DFT results

Q: What does HISS give for an O-vacancy–2H complex near the interface of an orthorhombic Hf0.5Zr0.5O2(100) layer on amorphous SiO2 (1.9 Å into the amorphous SiO2 from interface 1) (remark: one site in one model; the passivant doesn't stay bonded at the defect; the defect moves or rebonds away from this site; the same calculation in HSE06 missed its lab check)?
A: The trap energy above the o-Hf0.5Zr0.5O2 valence band maximum, +4/+2 transition is 2.44 eV.